Computed values

NaTi4S8(100) slab (F-43m) | DFT (r2SCAN) | work function φ 5.32 eV
Ti3Hg2B4(0001) slab (P-3m1) | DFT (r2SCAN) | work function φ 4.66 eV
Heusler HoPd2Sn(110) slab | DFT (r2SCAN) | work function φ 3.57 eV
Y2Ni2S (R-3m), (01-18) surface | DFT (PBEsol) | work function φ 3.57 eV
Zr2O2Te (P-3m1), (01-11) surface | DFT (r2SCAN) | work function φ 3.65 eV
Hf2Zr4AgHg (Pmmm), (102) surface | r2SCAN+rVV10 | work function φ 3.79 eV
Ti3Ga(100) slab (I4/mmm) | DFT (r2SCAN) | work function φ 3.87 eV
Ca2NiSi3(110) slab (Fmmm), spin polarisation off | DFT (r2SCAN) | work function φ 3.78 eV
low-temperature phase MnBi(21-30) slab (P63/mmc) | DFT (r2SCAN) | work function φ 4.22 eV
MgPd2Pb(210) slab (Fm-3m) | DFT (r2SCAN) | work function φ 4.09 eV
alpha-Ce (Fm-3m), (311) surface | DFT (r2SCAN) | work function φ 3.30 eV [observed: Ce (phase not stated): work function = 2.8 eV (W0 in W = W0 + alpha T, extrapolated to 0 K, thermionic emission)]
Mg4MnNbN6(10-1) slab (C2) | DFT (r2SCAN) | work function φ 4.37 eV